Simulation summary

Crystal	Space group	Functional	Result
Ga4P2AsSb	P-4m2	GFN1-xTB (tight binding)	bulk modulus 63 GPa
rhombohedral SrPtAl₂	R3m, no. 160	PBEsol	lowest optical phonon at the zone centre (negative if imaginary) 83.91 cm⁻¹; resistivity from phonons at 300 K (in the basal plane) 20.26 μΩ cm; resistivity from phonons at 300 K (along c) 45.73 μΩ cm; electron-phonon coupling constant λ 0.504; electrons' mean free path at 300 K 7.468 nm